Simulation summary

formula, system, functional, remark, quadrupole coupling C_Q of ⁶⁷Zn [MHz]
amorphous gallium-zinc oxide (1:2 Ga:Zn), "Zn atom (bonded to 4 O; 3.40 Å from the defect) at interstitial H (charge -1; as H on metal; nearest metals Ga at 1.6 Å, Zn at 1.7 Å, Zn at 2.8 Å, Ga at 3.1 Å and Zn at 3.4 Å)", LAK on r²SCAN geometries, such values missed their lab check; a learned potential made the glass; usually not the lowest form at this charge; includes a lasting rearrangement of the glass, -26.7